Simulation summary

Within r2SCAN+rVV10, a 2D form of Ta₂NiF₁₂ (P1̄, No. 2) (number of layers: 1) is found to have an ionization energy of 8.53 eV.
Within r2SCAN+rVV10, matlockite-type PbFI is found to have a calculated smallest direct gap of 2.118 eV.
a (010)-oriented ordered GaP₀.₅Sb₀.₅ surface (C2/m, No. 12) (film thickness 5.5 Å) was studied in HISS (remark: doubtful), where its density of states within about 0.2 eV of the Fermi level equals 0.446 states/eV per atom.
Within DFT (LDA), a (112̄0)-oriented HfSrP₂ surface (R3m, No. 160) (film thickness 11.5 Å) (remark: doubtful: it includes the strain energy of another functional's geometry) is found to have a surface energy of 1.15 J/m2.
a (010)-oriented AgScSrSeTe₂ surface (Cmcm, No. 63) (film thickness 14.1 Å) was studied in DFT-HSE06, where its mean distance to the nearest neighbour equals 2.758 Å, its distance between the film's outermost nuclei equals 12.61 Å and its shortest distance between two atoms equals 2.637 Å.
Within DFT-PBEsol, ordered Ba₀.₇₅Sr₀.₂₅ (C2/m, No. 12) (remark: doubtful: it relaxed to a cell whose proportions differ from the given one's by over 8%) is found to have a volume of 57.3 Å³/atom.
Within MACE-MPA-0 (machine-learned potential), W substituting for Nb in NbV2 (Fd-3m) (1 in 8) is found to have a substitution energy of 0.09 eV.
MnBaAs₂O₈ (C2/m, No. 12) was studied in DFT-PBEsol (remark: not the ground state), where its bulk modulus equals 64 GPa.
Within DFT-r2SCAN, an Al dopant on a Ga site (site 3 of 3) in a sheet of ordered In₀.₂₅Ga₀.₇₅Se (on 1 of 12 sublattice sites) (remark: doubtful) is found to have an ionization energy of 6.12 eV.
GaHf₂N (R3̄m, No. 166) was studied in PET-MAD-S 1.6 (machine-learned potential) (remark: without LO-TO splitting), where its top optical phonon equals 530 cm-1.
Neutral antisite Zn on the Hg sublattice (site 1 of 3) in ZnHg₃CdSe₅ (Imm2, No. 44) (30-atom cell, μi = μi(pure element)) was studied in DFT-r2SCAN, where its defect formation energy equals -1.13 eV.
a (100)-oriented RuHf₂Si₂ surface (P4/mbm, No. 127) (film thickness 15.6 Å) was studied in HSE12s, where its calculated band gap equals 0.00 eV.
Within DFT-PBEsol, a K dopant on a Sr site in Gd₂SrO₄ (Fd3̄m, No. 227) (on 1 of 4 sublattice sites) is found to have a lattice constant a of 9.861 Å, a mean distance from the doped site to its 4 nearest neighbours of 2.532 Å and a change in volume per atom of 0.710 %.
Within DFT-PBEsol, ordered Nb₃Te₀.₅Se₀.₅ (Pm3̄, No. 200) is found to have a longitudinal speed of sound in a polycrystal of 5.681 km/s, a transverse speed of sound in a polycrystal of 3.099 km/s and an elastic Debye temperature of 398.7 K.
A Mo dopant on a Ge site in inverse Heusler CoFe₂Ge (25% Mo substitution) was studied in PBEsol+DMFT, where its largest lasting moment of a d shell in the paramagnet equals 2.538 μB and its largest instantaneous moment of a d shell equals 2.729 μB.
Within HSE03, a Ni dopant on a Co site in CoY₃Sr (R3̄m, No. 166) (on 1 of 7 sublattice sites) is found to have a density of states within about 0.4 eV of the Fermi level of 1.113 states/eV per atom.
Within DFT-r2SCAN, a neutral vacancy on the O sublattice (next to 5 Ba and 1 La) in LaBa₃O₄ (C2/m, No. 12) (32-atom host supercell) is found to have a density of states within about 0.4 eV of the Fermi level of 0.327 states/eV per atom.
Sn₂ZnTm (P4/nmm, No. 129) was studied in DFT-r2SCAN, where its calculated band gap equals 0.00 eV.
a (010)-oriented Li₂O surface (Pnma, No. 62) (film thickness 9.3 Å) was studied in optB88-vdW, where its electron affinity equals 1.55 eV.
Within HISS, the (11-20) surface of Al4PAs3 (P3m1) (4.0 Å film) is found to have an electron affinity of 3.45 eV.
A neutral vacancy on the Au sublattice (site 2 of 5) in In₃CuAu₁₂ (P4/mmm, No. 123) (32-atom cell, μi = μi(pure element)) was studied in PET-OMat-S (machine-learned potential), where its defect formation energy equals 0.09 eV.
Within DFT-r2SCAN, LaYSc2Cu4O8 (C2/m) is found to have an energy of mixing from YScCu2O4 and LaScCu2O4 in the P-3m1 structure of 0.624 meV/atom.
Within DFT-r2SCAN, a neutral F vacancy in Cs2TaF2Br4 (C2/m) (36-atom cell, from the pure elements) is found to have a defect formation energy of 6.06 eV.
Within DFT (LDA), the (010) surface of Cd2SeTe (Pmn21) (8.9 Å film) is found to have a calculated smallest direct gap of 1.189 eV.